DFT results

Ca6Au2N3Cl (P-3m1) by r2SCAN shifted to the HSE06 gap => refractive index at 589 nm (across c) 3.70, refractive index at 589 nm (along c) 3.21
sodium tantalum oxide (NaTa3O8) (Ibam) by r2SCAN shifted to the HSE06 gap => refractive index at 589 nm (along a) 2.28, refractive index at 589 nm (along b) 2.23, refractive index at 589 nm (along c) 2.17
HfSn(BO3)2 (R-3) by r2SCAN shifted to the HSE06 gap => refractive index at 589 nm (across c) 2.07, refractive index at 589 nm (along c) 1.99
SrHgRuO5 (P63/m) by r2SCAN shifted to the HSE06 gap => refractive index at 589 nm (across c) 2.43, refractive index at 589 nm (along c) 2.32
ordered Na0.5Li0.5CuO2 (Cm) by r2SCAN shifted to the HSE06 gap => refractive index at 589 nm (at 50° from c) 1.68, refractive index at 589 nm (at 16° from a) 2.35, refractive index at 589 nm (along b) 2.69
cesium rubidium titanium oxide (CsRbTiO3) (C2/c) by r2SCAN shifted to the HSE06 gap => refractive index at 589 nm (along a) 1.79, refractive index at 589 nm (perpendicular to the ab plane) 1.89, refractive index at 589 nm (along b) 1.89
BaSnS3 (Pnma) by r2SCAN+rVV10 shifted to the HSE06 gap => refractive index at 589 nm (along a) 3.03, refractive index at 589 nm (along b) 2.89, refractive index at 589 nm (along c) 2.74
BiZrSbO6 (P-31c) by r2SCAN shifted to the HSE06 gap + spin-orbit coupling => refractive index at 589 nm (across c) 2.27, refractive index at 589 nm (along c) 2.22